Calculated properties

RbV4O8 [C2/m], start: HSE06 by spin-polarised G0W0 from HSE06 (with r²SCAN+U's spin-orbit coupling added) → QP band gap E_g (G0W0/HSE06, with SOC) 1.50 eV, conduction-band-edge exchange splitting ΔE_ex (G₀W₀/HSE06 + SOC) 0.64 eV, energy of the lowest unoccupied d state above the CBM (G0W0 on HSE06, with SOC) 0.00 eV